First-principles data

compound	case	functional	remark	initial-state chemical shift of the Zn 1s binding energy from its mean in the defect-free film [eV]	Zn 1s binding energy shift in the initial-state approximation, relative to the same atom without the defect [eV]
amorphous InGaZnO4	Zn atom (neighbours O at 2.00, 2.02, 2.03 and 2.44 Å; H at 1.59 Å; nearest metal Zn at 2.85 Å; 1.59 Å from the defect) at interstitial H (charge -1; as H on metal; nearest metals Zn at 1.6 Å, In at 2.1 Å, Zn at 2.8 Å, In at 3.0 Å and Ga at 3.3 Å)	r2SCAN	not checked against measurements; a learned potential made the glass; usually not the lowest form at this charge; without the cell's charged background, about 0.2 eV higher per unit of positive charge; with the core hole its sign may differ	0.42	0.63